Task: estimate the SCAN result for Cs2Sb2TeSe3 [P1].
Answer: mean electron effective mass 0.63 m_e

Q: What does r2SCAN+D3(BJ) give for O [C2/m] (at 1.5 GPa) (remark: doubtful)?
A: The mean electron effective mass is 1.24 m_e.

Task: estimate the TPSS result for matlockite-type BaFI.
Answer: mean electron effective mass 0.46 m_e

Q: What does HSE06+D3 give for C34H44 [P-1] (remark: doubtful)?
A: The mean electron effective mass is 4.40 m_e.

Task: estimate the r2SCAN result for Cu4I3Cl [P-43m] (ε_biax = -0.5% in the (001) plane).
Answer: mean electron effective mass 0.21 m_e

Task: estimate the HSE06 result for Sr2Bi2O7 [C2/m] (on the lattice of Sr2V2O7).
Answer: mean electron effective mass 0.45 m_e

Q: What does r2SCAN give for Sr4N2HBr [R-3m]?
A: The mean electron effective mass is 0.79 m_e.

Task: estimate the TASK result for MgSrO4 (magnesium strontium oxide) [C2/m] (external pressure of 12 GPa).
Answer: mean electron effective mass 0.97 m_e

Task: estimate the rev-vdW-DF2 result for 1T-Lu2CCl2 [P-3m1].
Answer: mean electron effective mass 0.40 m_e

Task: estimate the HSE06 result for Ag2MgSiS2Se2 [C2].
Answer: mean electron effective mass 0.21 m_e

Q: What does rVV10 give for C6H16O14 [P-1] (external pressure of 1 GPa)?
A: The mean electron effective mass is 0.67 m_e.

Task: estimate the LDA result for post-aragonite CaCO3 [Pmmn] (external pressure of 4 GPa) (remark: doubtful).
Answer: mean electron effective mass 1.82 m_e